Calculated properties

Calculations on the gas-phase dissociation RhCp(CO)(SMe2) → RhCp(SMe2) + CO with PBE0-D3(BJ)//ωB97X-D3(BJ) (remark: not checked against measurements; a ground state's spin is unsure) yield a D_0 of 2.46 eV.

With ωB97M-V//PBE0-D3(BJ), we obtain for the gas-phase reaction Al(dmap)Cl2 → Al(CH3NCH2CH(CH3)O)Cl2 + CH3 (dmap: 1-dimethylamino-2-propoxide) (remark: not checked against measurements) an enthalpy of reaction at 298 K of 334.9 kJ mol⁻¹.

Calculations on h-BN-like bulk Al₀.₆₇Sc₀.₃₃N (layers kept flat) with 6.25% of the cations replaced by Mg and 2.08% of the N atoms removed for charge compensation (stress-free, Al₂₉Sc₁₆Mg₃N₄₇ SQS supercell, one configuration) with DFT-LDA (remark: not checked against measurements) yield an energy above the wurtzite phase of 19.3 meV per formula unit.

With HSE06 (partly with r2SCAN force constants) + T-matrix and Boltzmann transport, we obtain for a substitutional B impurity at the Ga site in cubic GaP (neutral defects at 1e20 cm⁻³) (remark: the same calculation in r2SCAN missed its lab check) a lattice thermal conductivity κL at 300 K in the mass-only approximation for defect scattering of 75.3 W m-1 K-1 and a κL (300 K, defect IFC perturbation only) of 79.9 W m-1 K-1.

With ωB97M-V//ωB97X-D3(BJ), we obtain for gaseous AsI2⁻ (singlet, anion of: arsenic diiodide) (remark: a ground state's spin is unsure) a relative electronic energy of the triplet (singlet = 0) of 0.12 eV.

With HSE06 on r2SCAN geometries, we obtain for an O atom (bonded to 4 Zn; 2.43 Å from the defect) at an O vacancy (charge 0; the missing O was bonded to 1 In, 1 Ga and 2 Zn; nearest metals Zn at 1.5 Å, Ga at 2.0 Å, Zn at 2.3 Å, In at 2.9 Å and Ga at 3.3 Å) in InGaZnO₄ in the amorphous phase (remark: such values missed their lab check; a learned potential made the glass) a C_Q(¹⁷O) of -1.66 MHz.

With DFT-LDA, we obtain for a 5-layer stack of MoS2 in AbA BcB CaC BcB CbC stacking (sites lettered from the bottom, anions in capitals) (remark: not checked against measurements) an average electrostatic potential at the atoms of layer 2 relative to those of layer 1 (layers numbered from the bottom) of -68.4 mV, an average electrostatic potential at the atoms of layer 3 relative to those of layer 2 (layers numbered from the bottom) of -80.7 mV, an average electrostatic potential at the atoms of layer 4 relative to those of layer 3 (layers numbered from the bottom) of 78.1 mV and an average electrostatic potential at the atoms of layer 5 relative to those of layer 4 (layers numbered from the bottom) of -13.6 mV.

Calculations on PdSbTe in P213 (r2SCAN structure) with PBEsol + Boltzmann transport with a constant relaxation time (remark: the same calculation in r2SCAN missed its lab check on Hall coefficients for a constant mean free path; the mean Hall coefficient's sign depends on the scattering that is assumed) yield a low-field ordinary Hall constant at 295 K (positive if hole-like) of -1.75 ×10⁻¹⁰ m³/C.

Calculations on cubic Rh in Fm3̄m, no. 225 (constant hydrostatic P = −2 GPa, tension ∥ [111], other σij relaxed, σ and ε referenced to the state under P alone) with r²SCAN (remark: run without spin, though a magnetic state lies lower at the highest stress; past the first instability in r2SCAN) yield a lateral strain in the [11̄0] direction at 25% elongation of -3.2 %.

With scalar-relativistic LDA, we obtain for an isolated neutral Se–Mo atom pair (pair energy minus the sum of the isolated-atom energies, lowest state found) (remark: not checked against measurements) a pair potential V(r) at r = 0.3 Å of 8958.0 eV, a pair potential V(r) at r = 0.35 Å of 5983.6 eV, a pair potential V(r) at r = 0.4 Å of 4157.8 eV, a pair potential V(r) at r = 0.45 Å of 3015.8 eV, a pair potential V(r) at r = 0.5 Å of 2187.8 eV and a pair potential V(r) at r = 0.6 Å of 1156.9 eV.

With rev-vdW-DF2, we obtain for N in place of one Cu atom in the top plane of the Cu(100) surface (N relaxes off the site) a signed vertical distance of N above the clean slab's top atoms of 0.34 Å, a N offset from the lattice site of 1.93 Å, a d_min(N–Cu) of 1.86 Å, a partial charge on N from Bader analysis of -0.97 e and a maximum relaxation distance of any host atom of 0.18 Å.

Calculations on the gas-phase dissociative electron attachment e⁻ + NEtMe → NEt⁻ + CH3 (parent molecule: ethylmethylaminyl radical) with PBE0-D3(BJ)//ωB97X-D3(BJ) (remark: not checked against measurements) yield a 0 K thermochemical limit for the reaction of 2.92 eV.

Calculations on (Mg, Sn)-codoped w-AlN with Mg on 12.5% and Sn on 12.5% of cation sites (fully relaxed, single Al₃₆Mg₆Sn₆N₄₈ SQS, single domain) with HSE (remark: not checked against measurements) yield a piezoelectric tensor component e33 of 1.61 C/m2, a piezoelectric tensor component e31 of -0.64 C/m2, a piezoelectric tensor component e15 of -0.35 C/m2 and a piezoelectric modulus e31,f of a laterally clamped film of -1.17 C/m2.

Calculations on the reaction Ta(NMe2)5 → C10H29N5Ta* + H* (by C-H scission; Ta(NMe2)5 = pentakis(dimethylamido)tantalum) at a full inhibitor layer of acetylacetone (enol) (bound by Hacac → C5H7O2* + ½ H2; 2.5 per nm²), less one molecule per cell, on bare Ru(0001) (1.57 nm² cell) with r2SCAN+rVV10 yield a reacting C···H separation at the transition state of 1.62 Å, a reacting H···Ru separation at the transition state of 1.61 Å and a reacting C···Ru separation at the transition state of 2.34 Å.

Calculations on the adsorbed product of the step O-H* + Si(nPr)Cl3 → O-Si(nPr)Cl2* + HCl on hydroxylated alpha-phase Al₂O₃ (0001) with 15.3 × 10¹⁴ bridging OH groups per cm² (adsorbate coverage of 0.73 per nm²) with r2SCAN on r2SCAN+rVV10 geometries (remark: the product may have lower forms) yield an adsorbate-induced VL shift vs. the surface before adsorption of 0.70 eV.

With PBE0-D3(BJ)//ωB97X-D3(BJ), we obtain for the gas-phase dissociative ionization e⁻ + AlH2(vinyl) → AlH2⁺ + C2H3 + 2 e⁻ (remark: not checked against measurements) a 0 K thermochemical limit for the reaction of 10.93 eV.

Calculations on wurtzite-structure Al₀.₆₇Sc₀.₃₃N with 8.33% of its cation sites occupied by Y ((0001) film, εxx = εyy = -3%, single SQS cell (Al₂₈Sc₁₆Y₄N₄₈)) with r2SCAN+rVV10 yield a mean qB(Al) of 2.49 e, a mean qB(Sc) of 1.86 e, a mean qB(Y) of 1.95 e and a mean qB(N) of -2.24 e.

Calculations on an O atom (bonded to 3 In; 2.87 Å from the defect) at interstitial H (charge +1; as a hydroxyl; nearest metals In at 2.5 Å, In at 2.7 Å, In at 2.7 Å, In at 2.9 Å and In at 3.0 Å) in In-Ga-O in the amorphous phase (In:Ga at. ratio 3:1) with r²SCAN (remark: such values missed their lab check; a learned potential made the glass; includes a lasting rearrangement of the glass) yield a C_Q(¹⁷O) of 5.66 MHz and an electric field gradient asymmetry parameter of 0.42.

With rev-vdW-DF2, we obtain for TiBr₄(ads) on Al₃Ti(110) with Al termination (remark: the program warned about an electronic state) a zero-point energy change on adsorption (ΔZPE) of 0.01 eV, a net atoms-in-molecules (AIM) charge of the adsorbate of -1.59 e, a change in work function due to adsorption of one adsorbate per 1.4 nm² of 0.29 eV and a highest unscaled harmonic adsorbate frequency ω_max of 240 cm^-1.

With rev-vdW-DF2, we obtain for the band of the antisymmetric Si-N stretch of NH bonded to two Si (mixed with the bend of NH bonded to two Si; one mode per cell) at the reacting site after the step N-H* + MoF6 → N-MoF5* + HF on β-Si3N4(0001) with 6.0 NH2 and 6.0 NH per nm² (1.5 nm² cell) (remark: the product may have lower forms) a mean length of the bonds involved in the stretch of 1.717 Å.

With r2SCAN+rVV10, we obtain for polar Pca2₁ Hf₀.₅Zr₀.₅O₂ containing La on 6.25% of cation sites together with compensating O-site vacancies on 1.56% of O sites ((001)-oriented film at -2% epitaxial strain, biaxial, one Hf₁₅Zr₁₅La₂O₆₃ special quasirandom structure, uniform switching through the t-phase) (remark: this method missed its lab check; the tetragonal structure is distorted; real films switch at far lower fields) an intrinsic coercive field from the maximum slope of the switching path, forward of 17.9 MV/cm and a backward-switching intrinsic Ec, from the steepest gradient of the energy–polarization path of 10.3 MV/cm.

Calculations on an SnS-type monolayer of SnS (at +2% strain along the armchair axis with the other axis held, in a form with the polar displacement turned along the zigzag axis, on the polar form's lattice) with GGA-PBEsol (remark: not checked against measurements) yield an E − E_polar of 11.45 meV per 4-atom cell.

With RPBE on r2SCAN geometries, we obtain for Pt diffusing by the vacancy mechanism in hexagonal Ti₅Si₃ in P6₃/mcm, no. 193 (substitutional on the Ti site, paired with V_Ti) (remark: not checked against measurements; a lower electronic state may exist) a solute–vacancy binding energy (positive = attractive) of 0.48 eV.

Calculations on the gas-phase reaction Sn(OiPr)4 → SnH(OiPr)3 + Me2CO with ωB97M-V//PBE0-D3(BJ) (remark: not checked against measurements) yield a Δ‡H at 298 K (one step) of 182.3 kJ mol⁻¹, a one-step activation free energy at 298 K and 1 bar of 177 kJ mol⁻¹, a one-step activation free energy at 500 K and 1 bar of 173 kJ mol⁻¹ and a one-step activation free energy at 700 K and 1 bar of 169 kJ mol⁻¹.